Calculated properties

r2SCAN ΔSCF on r2SCAN+rVV10 geometries gives a surface In atom (bonded to 5 O, and to N of the adsorbate; 1.6 Å below the adsorbate-free surface's top heavy atom) beside the adsorbed product of the step O-H* + ZrCp(NMe2)3 → O-Zr(C5H5)(NMe2)2* + HNMe2 on hydroxylated bixbyite In2O3(111), with 3.4 bridging OH per nm² (coverage 0.56 per nm²) (remark: its lab check passed, but had no case like this; the product may have lower forms) an In 3d5/2 core-level shift with respect to the substrate line of 0.21 eV, an In 3d5/2 core-level shift excluding final-state screening, relative to the same line of the substrate of 0.26 eV and a relaxation contribution to the In 3d5/2 chemical shift with respect to the substrate peak of -0.05 eV.